{"compound": "BaCa3S4", "space_group": "P4/mmm", "method": "HSE06", "calculated electronic band gap [eV]": 3.1}
{"compound": "Ag2Zn2AlGaSe6", "space_group": "P1, no. 1", "method": "GGA-PBEsol", "B_0 [GPa]": 62}
{"compound": "Sc2S2Se", "space_group": "Immm", "system": "+4.5% shear strain between [001] and [100]", "method": "GLLB-SC", "directionally averaged hole effective mass (harmonic mean) [m0]": 0.411}
{"compound": "Ni9In2GaN3", "space_group": "P-3m1", "method": "r2SCAN-L", "density of states within about 0.4 eV of the Fermi energy [states/eV per atom]": 0.453}
{"compound": "Hf2VS6", "space_group": "R-3, no. 148", "method": "rev-vdW-DF2", "mean atomic volume [Å^3/atom]": 20}
{"compound": "AgHgSI", "space_group": "Pmma, no. 51", "system": "+2.4% (001) biaxial strain", "method": "r²SCAN", "total energy per atom referenced to zero strain [meV atom⁻¹]": 2.588, "⟨σ_∥⟩ (tension positive) [GPa]": 0.621}
{"compound": "Ni3Ga", "space_group": "I4/mmm, no. 139", "system": "uniaxially strained by +1.5% along [110]", "method": "SOGGA11", "mean magnitude of the group velocity on the Fermi surface [10⁵ m/s]": 1.564, "total energy per atom referenced to zero strain [meV atom⁻¹]": 0.631, "applied uniaxial stress (σ > 0 for tension) [GPa]": 1.603}
{"compound": "SnMoS3Se", "space_group": "C2/m, no. 12", "method": "SG4", "calculated electronic band gap [eV]": 0.0}
{"compound": "Sc3CoGa3Ge2", "space_group": "P-62m, no. 189", "method": "r²SCAN", "a-axis length [angstrom]": 6.630, "unit cell dimension c [angstrom]": 3.937, "volumetric mass density [g/cm^3]": 6.073, "average nearest-neighbor distance [angstrom]": 2.571, "minimum first-shell distance around Sc [angstrom]": 2.637, "first-shell Sc bond distance (max.) [angstrom]": 3.138}
{"compound": "Ti3InN", "space_group": "Pm-3m, no. 221", "method": "PET-OMat-S+D3(BJ) (machine-learned potential)", "mean atomic volume [Å^3/atom]": 14}
{"compound": "TiOsFeAl", "space_group": "F-43m, no. 216", "method": "WC", "mean atomic volume [Å^3/atom]": 13}
{"compound": "sodium dimolybdate", "space_group": "P-1, no. 2", "method": "SevenNet-0 (machine-learned potential)", "frequency of the lowest Γ-point optical mode (negative values denote imaginary frequencies) [cm-1]": 41.02}
{"compound": "BeHg3S4", "space_group": "P-43m, no. 215", "system": "pressurized to 1 GPa", "method": "LDA", "mean atomic volume [Å^3/atom]": 21}
{"compound": "HfVO4", "space_group": "P-421m", "method": "GGA-PBEsol", "density of states within about 0.4 eV of the Fermi energy [states/eV per atom]": 0.352, "spin polarization near E_F [%]": 96.67, "maximum site-projected spin moment [Bohr magnetons]": 0.984}
{"compound": "Mg2AgH5", "space_group": "Cmcm, no. 63", "method": "r2SCAN+D3(BJ)", "directionally averaged hole effective mass (harmonic mean) [m0]": 0.503}
{"compound": "WS3", "space_group": "Pbcn", "system": "at 0.5 GPa", "method": "HSE06+D3(BJ)", "calculated electronic band gap [eV]": 1.3}